DFT-PBEsol predicts that Fe₅Co₄Si₃ (space group Imm2, #44) has an average volume per atom of 10.6 A^3/atom.

DFT-PBEsol predicts that Cd₂GeSiP₄ (space group I4̄, #82) has an average volume per atom of 21.6 A^3/atom.

DFT-PBEsol predicts that NbBC (space group P6̄m2, #187) has an average volume per atom of 9.1 A^3/atom.

DFT-r2SCAN gives YNiAl3 (space group Pnma) an average volume per atom of 17.3 A^3/atom.